{"formula": "diamond (C)", "case": "interstitial Si (Si_i), chemical potentials referenced to the elemental phases", "xc": "r²SCAN with HSE06 band edges", "remark": "a lower state may be missing; not converged with the cell's size; not checked against measurements", "formation energy with Fermi level in mid gap [eV]": 16.14, "most stable charge with Fermi level in mid gap [e]": 0.00}
{"formula": "cubic InP", "sg": "F-43m, No. 216", "case": "Fe substituting for In (FeIn), chemical potentials referenced to the elemental phases", "xc": "r²SCAN+rVV10 with HSE06 band edges", "remark": "not checked against measurements", "formation energy with Fermi level in mid gap [eV]": 1.38, "most stable charge with Fermi level in mid gap [e]": 0.00}
{"formula": "ZB GaAs", "case": "Ni substituting for Ga (NiGa), chemical potentials referenced to the elemental phases", "xc": "r²SCAN with HSE06 band edges", "remark": "not checked against measurements", "formation energy with Fermi level in mid gap [eV]": 1.50, "most stable charge with Fermi level in mid gap [e]": -1}
{"formula": "Al7BN8", "sg": "Cm", "case": "Zr on Al's site, an ordered alloy, on the 4b site with 4 N neighbours at a mean 1.90 Å, with the pure elements as reservoirs", "xc": "HSE06", "remark": "a hybrid suits this metal reservoir poorly; not checked against measurements", "formation energy with Fermi level in mid gap [eV]": 0.74, "most stable charge with Fermi level in mid gap [e]": 1, "formation energy with Fermi level at valence band top (charge +1) [eV]": -1.78, "formation energy with Fermi level at valence band top (charge 0) [eV]": 1.88, "formation energy with Fermi level at valence band top (charge -1) [eV]": 5.99, "formation energy with Fermi level at valence band top (charge -3) [eV]": 15.99}
{"formula": "monoclinic ordered In0.125Al0.875N", "sg": "Cm, No. 8", "case": "Co substituting for In (CoIn), ordered compound, μi set to the pure elements", "xc": "HSE06", "remark": "a hybrid suits this metal reservoir poorly; not checked against measurements", "formation energy with Fermi level in mid gap [eV]": -0.05, "most stable charge with Fermi level in mid gap [e]": -1, "formation energy with Fermi level at valence band top (charge +1) [eV]": -0.37, "formation energy with Fermi level at valence band top (charge 0) [eV]": 0.14, "formation energy with Fermi level at valence band top (charge -1) [eV]": 2.23}
{"formula": "HfO2", "sg": "Pca21", "case": "interstitial N, with the pure elements as reservoirs", "xc": "r²SCAN with HSE06 band edges", "remark": "a lower state may be missing; not checked against measurements", "formation energy with Fermi level in mid gap [eV]": 4.28, "most stable charge with Fermi level in mid gap [e]": -1}
{"formula": "rutile GeO2", "sg": "P42/mnm, No. 136", "case": "interstitial Na (Na_i), chemical potentials referenced to the elemental phases", "xc": "r²SCAN with HSE06 band edges", "remark": "a lower state may be missing; not checked against measurements", "formation energy with Fermi level in mid gap [eV]": 1.29, "most stable charge with Fermi level in mid gap [e]": 1}
{"formula": "2H-MoSe2", "sg": "P63/mmc", "case": "interstitial F, with the pure elements as reservoirs", "xc": "rev-vdW-DF2 with HSE06 band edges", "remark": "a lower state may be missing; not checked against measurements", "formation energy with Fermi level in mid gap [eV]": -1.40, "most stable charge with Fermi level in mid gap [e]": -1}
{"formula": "monoclinic As2Se3", "sg": "P21/c", "case": "interstitial Ti, in the growth that favours it most, with chemical potentials relative to the elements of -3.47 eV for Ti", "xc": "r²SCAN+rVV10 with HSE06 band edges", "remark": "a lower state may be missing; not checked against measurements", "formation energy with Fermi level in mid gap [eV]": 2.42}
{"formula": "ZrO2", "sg": "Pca21", "case": "Be on Zr's site, with the pure elements as reservoirs", "xc": "r²SCAN with HSE06 band edges", "remark": "not checked against measurements", "formation energy with Fermi level in mid gap [eV]": 5.72, "most stable charge with Fermi level in mid gap [e]": -2}
{"formula": "Ta3N5", "sg": "Cmcm", "case": "interstitial F, with the pure elements as reservoirs", "xc": "rev-vdW-DF2 with HSE06 band edges", "remark": "a lower state may be missing; not checked against measurements", "formation energy with Fermi level in mid gap [eV]": -2.08, "most stable charge with Fermi level in mid gap [e]": -1}
{"formula": "cubic ordered ZnSe0.25S0.75", "sg": "P-43m, No. 215", "case": "Sb substituting for Se (SbSe), ordered compound, μi set to the pure elements", "xc": "HSE06", "remark": "not checked against measurements", "formation energy with Fermi level in mid gap [eV]": 3.17, "most stable charge with Fermi level in mid gap [e]": -1, "formation energy with Fermi level at valence band top (charge +1) [eV]": 2.68, "formation energy with Fermi level at valence band top (charge 0) [eV]": 3.35, "formation energy with Fermi level at valence band top (charge -1) [eV]": 4.68}
{"formula": "α-Ga2O3", "case": "interstitial C (C_i), chemical potentials referenced to the elemental phases", "xc": "HSE06", "remark": "a lower state may be missing; not checked against measurements", "formation energy with Fermi level in mid gap [eV]": 1.42, "most stable charge with Fermi level in mid gap [e]": 4, "formation energy with Fermi level at valence band top (charge +4) [eV]": -7.85}
{"formula": "HfZrO4", "sg": "P-1", "case": "C on Zr's site, an ordered alloy, with the pure elements as reservoirs", "xc": "HSE06", "remark": "a hybrid suits this metal reservoir poorly; not checked against measurements", "formation energy with Fermi level in mid gap [eV]": 8.86, "most stable charge with Fermi level in mid gap [e]": 0.00, "formation energy with Fermi level at valence band top (charge 0) [eV]": 8.86, "formation energy with Fermi level at valence band top (charge -1) [eV]": 13.55, "formation energy with Fermi level at valence band top (charge -2) [eV]": 18.26}
{"formula": "2H-WSe2", "case": "interstitial Ta (Ta_i), chemical potentials referenced to the elemental phases", "xc": "rev-vdW-DF2 with HSE06 band edges", "remark": "a lower state may be missing; not checked against measurements", "formation energy with Fermi level in mid gap [eV]": 5.22, "most stable charge with Fermi level in mid gap [e]": 2}
{"formula": "ordered Sc0.125Al0.875N", "sg": "Cm, No. 8", "case": "Na-for-Sc substitution, chemically ordered alloy, elemental reservoirs (Δμi = 0 for all species)", "xc": "rev-vdW-DF2 with HSE06 band edges", "remark": "not checked against measurements", "formation energy with Fermi level in mid gap [eV]": 5.80, "most stable charge with Fermi level in mid gap [e]": -2}
{"formula": "anatase TiO2", "sg": "I41/amd, No. 141", "case": "As substituting for Ti (AsTi), chemical potentials referenced to the elemental phases", "xc": "rev-vdW-DF2 with HSE06 band edges", "remark": "not checked against measurements", "formation energy with Fermi level in mid gap [eV]": 5.50, "most stable charge with Fermi level in mid gap [e]": 1}
{"formula": "α-TeO2", "sg": "P41212", "case": "Al on Te's site, with the pure elements as reservoirs", "xc": "HSE06", "remark": "not checked against measurements", "formation energy with Fermi level in mid gap [eV]": -4.51, "most stable charge with Fermi level in mid gap [e]": -1, "formation energy with Fermi level at valence band top (charge -1) [eV]": -2.40, "formation energy with Fermi level at valence band top (charge -3) [eV]": 3.81}
{"formula": "3C-SiC", "case": "Be substituting for Si (BeSi), chemical potentials referenced to the elemental phases", "xc": "r²SCAN with HSE06 band edges", "remark": "not checked against measurements", "formation energy with Fermi level in mid gap [eV]": 3.57, "most stable charge with Fermi level in mid gap [e]": -1}
{"formula": "InSb-I", "case": "As substituting for In (AsIn), chemical potentials referenced to the elemental phases", "xc": "r²SCAN+rVV10 with HSE06 band edges", "remark": "an unsure finite-size correction; a lower state may be missing; not checked against measurements", "formation energy with Fermi level in mid gap [eV]": 1.53, "most stable charge with Fermi level in mid gap [e]": 1}
{"formula": "diamond cubic Si", "case": "substitutional Cl dopant (ClSi), chemical potentials referenced to the elemental phases", "xc": "HSE06", "remark": "not checked against measurements", "formation energy with Fermi level in mid gap [eV]": 2.83, "most stable charge with Fermi level in mid gap [e]": 1, "formation energy with Fermi level at valence band top (charge +2) [eV]": 2.04, "formation energy with Fermi level at valence band top (charge +1) [eV]": 2.25, "formation energy with Fermi level at valence band top (charge 0) [eV]": 3.06}
{"formula": "molybdenite (MoS2)", "sg": "P63/mmc, No. 194", "case": "P substituting for Mo (PMo), chemical potentials referenced to the elemental phases", "xc": "r²SCAN+rVV10 with HSE06 band edges", "remark": "not checked against measurements", "formation energy with Fermi level in mid gap [eV]": 5.04, "most stable charge with Fermi level in mid gap [e]": -1}
{"formula": "Cu2O", "sg": "Pn-3m", "case": "As on O's site, with the pure elements as reservoirs", "xc": "HSE06", "remark": "not checked against measurements", "formation energy with Fermi level in mid gap [eV]": 3.25, "most stable charge with Fermi level in mid gap [e]": -1, "formation energy with Fermi level at valence band top (charge +1) [eV]": 3.46, "formation energy with Fermi level at valence band top (charge 0) [eV]": 3.70, "formation energy with Fermi level at valence band top (charge -1) [eV]": 4.26}
{"formula": "hawleyite (CdS)", "case": "interstitial Al (Al_i), chemical potentials referenced to the elemental phases", "xc": "r²SCAN with HSE06 band edges", "remark": "a lower state may be missing; an unsure finite-size correction; not checked against measurements", "formation energy with Fermi level in mid gap [eV]": -0.39, "most stable charge with Fermi level in mid gap [e]": 3}